DFT results

At the r2SCAN+rVV10 level, a surface In atom (bonded to 3 P, and to C of the adsorbate; level with the adsorbate-free surface's top heavy atom) beside the adsorbed product of the step AlMe3 → AlMe2* + Me* on bare InP(110) (coverage 0.68 per nm²) (remark: the product may have lower forms) shows a shortest bond length In-P of 2.60 Å, a longest bond length In-P of 2.72 Å and a bond length In-C (to the adsorbate) of 2.17 Å.